ZrTaN3 [Pnma] by HSE06 -> theoretical band gap 0.47 eV
RuSn$_{2}$ [I4/mcm, tetragonal], Au at the Ru position, 1 in 8 by SevenNet-l3i5 (machine-learned potential) -> substitution energy 0.55 eV
Sc5SnTe5 [C2/m], (100) surface, 12.2 Å film by WC -> work function 3.69 eV
PtZn$_{3}$ [I4/mmm, tetragonal], (100) surface, 3.7 Å film by r2SCAN+SOC (remark: doubtful: it includes the strain energy of another functional's geometry) -> surface energy 1.19 J/m2